Computed values

PBEsol ΔSCF on r2SCAN+rVV10 geometries run on bare AlN (10-10) substrate, Si atom (bonded to H and 3 Cl, and to N of the surface) of intact adsorbed SiHCl3, adsorbed at an areal density of 1.08/nm² (remark: not checked against measurements; partly dissociated, with a bond stretched by over 18%; at best metastable, as a reacted form is lower) finished: core-level Si 2p3/2 binding-energy shift (relative to Si bonded to H and 3 Cl in gaseous SiHCl3) = -1.60 eV
RPBE ΔSCF on r2SCAN+rVV10 geometries run on clean W(110) surface, Si atom (bonded to 2 Cl, and to 4 W of the surface) of intact adsorbed SiH2Cl2, adsorbed at an areal density of 0.88/nm² (remark: not checked against measurements; at best metastable, as a reacted form is lower) finished: core-level Si 2p3/2 binding-energy shift (relative to Si bonded to 2 H and 2 Cl in gaseous SiH2Cl2, after adding the adsorbate-free surface's work function) = -2.95 eV
PBEsol ΔSCF on r2SCAN+rVV10 geometries run on (-111)-oriented monoclinic HfO2 after surface hydroxylation (2.3 × 10¹⁴ terminal and 2.3 × 10¹⁴ bridging OH groups/cm²), Si atom (in SiH3; bonded to 3 H, and to 2 O of the surface) of the adsorbed product of the step O-H* + SiH3(NSi2H6) → O-SiH3* + disilazane, adsorbed at an areal density of 0.76/nm² (remark: not checked against measurements; the product may have lower forms) finished: core-level Si 2p3/2 binding-energy shift (relative to Si bonded to 3 H and N in gaseous SiH3(NSi2H6)) = -1.00 eV
r2SCAN ΔSCF on r2SCAN+rVV10 geometries run on hydroxyl-terminated α-Al2O3(0001) at a bridging OH coverage of 15.3 nm⁻², Si atom (in a molecule with no bond to the surface; bonded to O and 3 C) of intact adsorbed SiMe3(OMe), adsorbed at an areal density of 0.73/nm² (remark: not checked against measurements) finished: core-level Si 2p3/2 binding-energy shift (relative to Si bonded to O and 3 C in gaseous SiMe3(OMe)) = -0.55 eV, initial-state part of the Si 2p3/2 shift (relative to Si bonded to O and 3 C in gaseous SiMe3(OMe)) = 0.22 eV, final-state (screening) part of the Si 2p3/2 shift (relative to Si bonded to O and 3 C in gaseous SiMe3(OMe)) = -0.77 eV
PBEsol ΔSCF on r2SCAN+rVV10 geometries run on Si(100)-(2×1):H,OH with one of each on every dimer and all OH along the same edge of the row, Si atom (in C4H12NSi; bonded to 2 H and N, and to O of the surface) of the adsorbed product of the step O-H* + SiH2(NEt2)2 → O-SiH2(NEt2)* + HNEt2, adsorbed at an areal density of 0.85/nm² (remark: not checked against measurements; the surface is metastable, as it has a lower form; the product may have lower forms) finished: core-level Si 2p3/2 binding-energy shift (relative to Si bonded to 2 H and 2 N in gaseous SiH2(NEt2)2) = -0.08 eV
PBEsol ΔSCF on r2SCAN+rVV10 geometries run on Ge(100)-(2×1):H,OH with one of each on every dimer and all OH along the same edge of the row, Si atom (in Cl3Si; bonded to 3 Cl, and to O of the surface) of reacted SiHCl3 (split into Cl3HOSi (with OH from the slab, with no bond to the surface) and H (on Ge)), adsorbed at an areal density of 0.78/nm² (remark: not checked against measurements; other products may be lower) finished: core-level Si 2p3/2 binding-energy shift (relative to Si bonded to H and 3 Cl in gaseous SiHCl3) = -1.33 eV
HSE06 ΔSCF on r2SCAN+rVV10 geometries run on hydroxyl-terminated hexagonal La2O3(0001) with a surface OH density of 10.0 nm⁻², Si atom (in Cl2HSi; bonded to H and 2 Cl, and to O of the surface) of reacted SiHCl3 (split into Cl2HSi (on O) and Cl (on La)), adsorbed at an areal density of 0.83/nm² (remark: not checked against measurements; one of several forms of this termination; the surface is metastable, as it has a lower form; other products may be lower; a little less sure, as it converged slowly) finished: core-level Si 2p3/2 binding-energy shift (relative to Si bonded to H and 3 Cl in gaseous SiHCl3) = -3.13 eV
r2SCAN ΔSCF on r2SCAN+rVV10 geometries run on OH-terminated anatase TiO2(001) (4.7 terminal OH nm⁻²), Si atom (bonded to 4 Cl, and to O of the surface) of intact adsorbed SiCl4, adsorbed at an areal density of 0.78/nm² (remark: not checked against measurements; the real surface's full reconstruction is left out) finished: core-level Si 2p3/2 binding-energy shift (relative to Si bonded to 4 Cl in gaseous SiCl4) = -1.41 eV, initial-state part of the Si 2p3/2 shift (relative to Si bonded to 4 Cl in gaseous SiCl4) = -0.06 eV, final-state (screening) part of the Si 2p3/2 shift (relative to Si bonded to 4 Cl in gaseous SiCl4) = -1.35 eV
PBEsol ΔSCF on r2SCAN+rVV10 geometries run on Ru(0001), with a quarter layer of O in hcp hollows (2×2), Si atom (in a molecule with no bond to the surface; bonded to O and 3 C) of intact adsorbed SiMe3(OMe), coverage 0.99 per nm² (remark: not checked against measurements; the hole is probably overscreened in this small cell) finished: core-level Si 2p3/2 binding-energy shift (relative to Si bonded to O and 3 C in gaseous SiMe3(OMe), after adding the adsorbate-free surface's work function) = -0.12 eV
r2SCAN ΔSCF on r2SCAN+rVV10 geometries run on fully NH-covered TiN(111), with NH on the N sites that continue the bulk lattice, Si atom (in C4H12NSi; bonded to 2 H and N, and to N of the surface) of the adsorbed product of the step N-H* + SiH2(NEt2)2 → N-SiH2(NEt2)* + HNEt2, adsorbed at an areal density of 1.08/nm² (remark: not checked against measurements; an idealized termination; the product may have lower forms; the hole is probably overscreened in this small cell) finished: core-level Si 2p3/2 binding-energy shift (relative to Si bonded to 2 H and 2 N in gaseous SiH2(NEt2)2, after adding the adsorbate-free surface's work function) = -2.44 eV, final-state (screening) part of the Si 2p3/2 shift (relative to Si bonded to 2 H and 2 N in gaseous SiH2(NEt2)2, after adding the adsorbate-free surface's work function) = -1.89 eV
HSE06 ΔSCF on r2SCAN+rVV10 geometries run on bare GaN (10-10) substrate, Si atom (bonded to 3 Cl and Si) of intact adsorbed Si2Cl6, adsorbed at an areal density of 1.01/nm² (remark: not checked against measurements; partly dissociated, with a bond stretched by over 18%; at best metastable, as a reacted form is lower) finished: core-level Si 2p3/2 binding-energy shift (relative to Si bonded to 3 Cl and Si in gaseous Si2Cl6) = -1.46 eV
PBEsol ΔSCF on r2SCAN+rVV10 geometries run on bare β-Si3N4(0001), Si atom (in C8H21N2Si; bonded to H and 2 N, and to N of the surface) of reacted SiH2(NEt2)2 (split into C8H21N2Si (on N and Si) and H (on Si)), coverage 0.67 per nm² (remark: not checked against measurements; the surface is metastable, as it has a lower form; other products may be lower) finished: core-level Si 2p3/2 binding-energy shift (relative to Si bonded to 2 H and 2 N in gaseous SiH2(NEt2)2) = 1.36 eV
PBEsol ΔSCF on r2SCAN+rVV10 geometries run on clean Rh(111) surface, Si atom (in C4H10NSi; bonded to N, and to 3 Rh of the surface) of reacted SiH3(NEt2) (split into C4H10NSi (on Rh) and 3 × H (on Rh)), adsorbed at an areal density of 1.01/nm² (remark: not checked against measurements; other products may be lower) finished: core-level Si 2p3/2 binding-energy shift (relative to Si bonded to 3 H and N in gaseous SiH3(NEt2), after adding the adsorbate-free surface's work function) = -1.74 eV
PBEsol ΔSCF on r2SCAN+rVV10 geometries run on clean Mo(110) surface, Si atom (bonded to 4 Mo of the surface) of reacted SiI4 (split into Si (on Mo) and 4 × I (on Mo)), adsorbed at an areal density of 0.89/nm² (remark: not checked against measurements; other products may be lower) finished: core-level Si 2p3/2 binding-energy shift (relative to Si bonded to 4 I in gaseous SiI4, after adding the adsorbate-free surface's work function) = -5.50 eV
PBEsol ΔSCF on r2SCAN+rVV10 geometries run on clean Co(0001) surface, Si atom (in SiH; bonded to H, and to 3 Co of the surface) of the adsorbed product of the step SiH2* → SiH* + H* (earlier: SiH4 dissociates at its bond to H, then the fragment gives H to the face), adsorbed at an areal density of 1.19/nm² (remark: not checked against measurements; the product may have lower forms) finished: core-level Si 2p3/2 binding-energy shift (relative to Si bonded to 4 H in gaseous SiH4, after adding the adsorbate-free surface's work function) = -2.74 eV
RPBE ΔSCF on r2SCAN+rVV10 geometries run on clean Cu(111) surface, Si atom (bonded to O and 3 C) of intact adsorbed SiMe3(OH), adsorbed at an areal density of 1.14/nm² (remark: not checked against measurements; the hole is probably overscreened in this small cell) finished: core-level Si 2p3/2 binding-energy shift (relative to Si bonded to O and 3 C in gaseous SiMe3(OH), after adding the adsorbate-free surface's work function) = -0.45 eV
PBEsol ΔSCF on r2SCAN+rVV10 geometries run on pristine β-Ga2O3(010), Si atom (in H8NSi3; bonded to 3 H and N; Si-N 1.84 Å) of reacted trisilylamine (split into H8NSi3 (on Ga and O) and H (on Ga)), adsorbed at an areal density of 0.73/nm² (remark: not checked against measurements; the surface is metastable, as it has a lower form; other products may be lower) finished: core-level Si 2p3/2 binding-energy shift (relative to Si bonded to 3 H and N in gaseous SiH3(NSi2H6)) = 0.36 eV
r2SCAN ΔSCF on r2SCAN+rVV10 geometries run on bare Ta(110), Si atom (in H3NSi3; bonded to H and N, and to 2 Ta of the surface) of reacted trisilylamine (split into H3NSi3 (on Ta) and 6 × H (on Ta)), coverage 0.81 per nm² (remark: not checked against measurements; other products may be lower) finished: core-level Si 2p3/2 binding-energy shift (relative to Si bonded to 3 H and N in gaseous SiH3(NSi2H6), after adding the adsorbate-free surface's work function) = -2.83 eV, initial-state part of the Si 2p3/2 shift (relative to Si bonded to 3 H and N in gaseous SiH3(NSi2H6), after adding the adsorbate-free surface's work function) = 0.66 eV, final-state (screening) part of the Si 2p3/2 shift (relative to Si bonded to 3 H and N in gaseous SiH3(NSi2H6), after adding the adsorbate-free surface's work function) = -3.49 eV
PBEsol ΔSCF on r2SCAN+rVV10 geometries run on bare InP(110), Si atom (in Cl3Si; bonded to 3 Cl, and to In of the surface) of the adsorbed product of the step Si2Cl6 → SiCl3* + SiCl3* (SiCl3 = trichlorosilyl), coverage 0.68 per nm² (remark: not checked against measurements; the product may have lower forms) finished: core-level Si 2p3/2 binding-energy shift (relative to Si bonded to 3 Cl and Si in gaseous Si2Cl6) = -2.22 eV